Computed values

CoFe5Pt4 (Pmmm, No. 47)
functional: vdW-DF2
net magnetic moment: 1.6 μB per atom

RhNi4Cu4 (I4/mmm), (001) surface, 7.0 Å film
functional: DFT-r2SCAN
remark: doubtful
net magnetic moment: 0.4 μB per atom

neodymium oxysulfide (Nd2O2S) (P-3m1, No. 164), (10-11) facet, 6.0 Å slab
functional: DFT-r2SCAN
remark: doubtful: the cell isn't fully relaxed
net magnetic moment: 0.0 μB per atom

Hf3Ir3Co3AlIn2 (Imm2)
functional: DFT-PBEsol
net magnetic moment: 0.2 μB per atom